Calculations on the V_B–N complex in TiB2 (P6/mmm) (N with 3 neighboring B, incl. vacancy formation, μ_N from NH3 with H2 released, μ_B from pure B) with PBEsol on rescaled r2SCAN geometries (remark: not checked against measurements) yield a solution energy (without zero-point energy) of 3.77 eV and a solution energy (with zero-point energy from r2SCAN) of 3.34 eV.

With transition-state theory on RPBE with r2SCAN+rVV10's prefactor, we obtain for a single Al adatom at an A-type step on Al(111) with 50% Cu in the edge row, at every other site (remark: the same calculation in r2SCAN+rVV10 missed its lab check on barriers; the added element's arrangement is assumed; the prefactor is assumed, and may be tenfold off; only a scale, as the barrier is under 3 kT) a rate per path of descending the step by a hop (25 °C) of 2.9e+12 s⁻¹, a rate per path of descending the step by a hop (100 °C) of 3e+12 s⁻¹, a rate per path of descending the step by a hop (250 °C) of 3.1e+12 s⁻¹ and a rate per path of descending the step by a hop (400 °C) of 3.1e+12 s⁻¹.

With PBE0-D3(BJ)/SMD//B3LYP-D4, we obtain for the aqueous oxidation of the Si-Si bond of Si(SiH3)(OH)2-SiH3 (a cluster model of silicon) by H2O2 (no further explicit waters, etchant at 1 mol/L, one-step oxidation) (remark: this method missed its lab check; the change with temperature is unreliable) a log10 of the Eyring rate per bond in s⁻¹ (80 °C, 1 mol/L of etchant) of -5.1.

Calculations on N_C at the 90° Shockley partial in C (Fd-3m) (Burgers vector 1/6⟨112⟩, line along ⟨110⟩, glide plane (111), core structure: glide set, with the double-period reconstruction, one defect per 10.1 Å of line) with HSE06 on r2SCAN geometries (remark: not checked against measurements) yield a most stable charge state (at the core, Fermi level at mid-gap) of 0.00 e, a most stable charge state (in the bulk, Fermi level at mid-gap) of 1 e, a transition level above the bulk valence band (+1/0, at the core) of 1.63 eV, a transition level above the bulk valence band (0/-1, at the core) of 3.61 eV, a transition level above the bulk valence band (+1/0, in the bulk) of 3.43 eV and a transition level above the bulk valence band (0/-1, in the bulk) of 4.57 eV.

Calculations on (Mg, Ta) co-doped BaZrO3 perovskite (1 Mg and 2 Ta on Zr sites per 8 f.u.) (stress-free P4/m structure, most stable ordering found, pseudocubic frame with a ≤ b ≤ c) with LDA (remark: the same calculation in r2SCAN+rVV10 missed its lab check) yield a soft-mode frequency along a of 79 cm-1, a soft-mode frequency along b of 79 cm-1, a soft-mode frequency along c of 119 cm-1, a soft-mode share of the ionic permittivity along a of 0.14, a soft-mode share of the ionic permittivity along b of 0.14 and a soft-mode share of the ionic permittivity along c of 0.30.

With r2SCAN, we obtain for Sb diffusing interstitially in tetragonal rutile SnO2 (path: the lowest for long-range travel along one line, charge +3) (remark: not checked against measurements) a lowest principal value of the saddle's elastic dipole less the ground state's orientation average (positive if it expands the crystal) of -22.7 eV, a middle principal value of the saddle's elastic dipole less the ground state's orientation average (positive if it expands the crystal) of 8.2 eV and a highest principal value of the saddle's elastic dipole less the ground state's orientation average (positive if it expands the crystal) of 11.9 eV.

With DD-r2SCAN, we obtain for the In_Ga–F_i center in GaN (most stable geometry for each charge state) (remark: not checked against measurements) a relaxation volume (charge -1, Fermi level at the valence band top) of 14.8 Å³, a relaxation volume (charge -1, Fermi level at the conduction band bottom) of 8.8 Å³, a slope of the formation energy with tensile biaxial strain in the (001) plane (charge -1, Fermi level at the valence band top) of -278 meV/%, a slope of the formation energy with tensile strain under uniaxial stress along [100] (charge -1, Fermi level at the valence band top, minimum over orientations) of -101 meV/% and a slope of the formation energy with tensile strain under uniaxial stress along [100] (charge -1, Fermi level at the valence band top, maximum over orientations) of -90 meV/%.

With r2SCAN+rVV10, we obtain for an F atom (bonded to Ta, and to Ti of the surface; one of 4 alike) of intact adsorbed TaF5 on bare TiN (100) substrate (surface concentration Γ = 0.86 nm⁻²) a bond length F-Ta of 1.97 Å, a bond length F-Ti (to the surface) of 2.18 Å and a height above the adsorbate-free surface's top heavy atom of 2.1 Å.

With RPBE on rescaled rev-vdW-DF2 geometries, we obtain for S/Ru(10-15) (stepped surface) (most favorable site, 1.0 S atoms nm⁻²) (remark: the same calculation in rev-vdW-DF2 missed its lab check on pure metals) an adsorption energy (S taken from gaseous H2S minus H2, negative if exothermic) of -2.28 eV.

With PBEsol, we obtain for the band of the antisymmetric C-H stretch of CH3 bonded to N (the 3rd highest in wavenumber of 3 such; 2 modes per cell) at the reacting site after the step Ti(NMe2)4 → Ti(NMe2)3* + NMe2* on bare Ir(111) surface (simulation cell of 1.0 nm²) (remark: not checked against measurements; the product may have lower forms) an infrared intensity (per cell, field normal to the surface) of 0.0 km/mol.

Calculations on the F_O–Ta_Hf center in HfZrO4 (Pc) (polar orthorhombic phase, Hf and Zr in alternate (001) planes, charge -1, spin 1/2, on the O site with 2 Hf and 2 Zr at a mean 2.19 Å, about C1 symmetry, nucleus: F with 2 Zr at 2.16 to 2.33 Å, 1 Hf at 2.21 Å and 1 O at 2.47 Å, part of the defect, 3.08 Å from the atom with the most spin) with HSE06 (remark: this charge is never the stable one) yield a net spin on the atom (in its Voronoi cell) of 0.005 electrons and a net p spin on the atom (in its PAW sphere) of 0.001 electrons.

Calculations on Fe on Ga's site next to Mg on Ga's site in β-Ga2O3 (C2/m) (charge -1, spin 5/2, on the Ga site with 6 O at a mean 2.00 Å and the Ga site with 6 O at a mean 2.00 Å, about C1 symmetry, nucleus: O with 2 Ga at 1.83 to 1.84 Å and 1 Fe at 1.98 Å, 1.98 Å from the atom with the most spin) with HSE06 yield a principal ¹⁷O hyperfine value (smallest in size) of -12.6 MHz, a principal ¹⁷O hyperfine value (middle in size) of -14.9 MHz, a principal ¹⁷O hyperfine value (largest in size) of -19.7 MHz and a core-polarization part of the isotropic ¹⁷O hyperfine coupling of 2.38 MHz.

With PBEsol, we obtain for the band of the antisymmetric C-H stretch of CH3 bonded to N (2 modes per cell) at the reacting site after the step NMe2* → MeN=CH2* + H* (earlier: NMe2 is adsorbed alone) on bare Mo(110) surface (simulation cell of 1.1 nm²) (remark: the product may have lower forms) a mean length of the stretching bonds of 1.106 Å.

With optB88-vdW//rev-vdW-DF2, we obtain for O atom transfer from adsorbed CH3CO to the Al-terminated NiAl(100) surface, leaving CH3C* (remark: not checked against measurements) a reaction energy (each species adsorbed separately) of -0.82 eV.

Calculations on the band of the C-H stretch of CH3 bonded to N (the higher in wavenumber of 2 such; 4 modes per cell) at the reacting site after the step O-SiMe3* + Sn(NMe2)4 → O-Sn(NMe2)3* + SiMe3(NMe2) (earlier: SiMe3(NMe2) binds at O-H and loses NMe2 as HNMe2) on hydroxylated α-cristobalite SiO2(101) (single silanols, 4.9 OH/nm²) (simulation cell of 1.6 nm²) with r2SCAN+rVV10 (remark: such values missed their lab check in r2SCAN+rVV10; the product may have lower forms) yield a harmonic wavenumber of the band's lowest mode of 2994 cm-1 and a harmonic wavenumber of the band's highest mode of 3060 cm-1.

Calculations on carbon on the oxygen site with added hydrogen near the interface of a-HfO2 on a-InGa3Zn2O8 (0.1 Å deep in a-HfO2, measured from interface 1) with HSE06 (remark: one site in one model; includes a wider rearrangement of the stack; not checked against measurements) yield a binding energy (positive if bound) relative to a free H atom (charge 0 before and after) of 2.77 eV.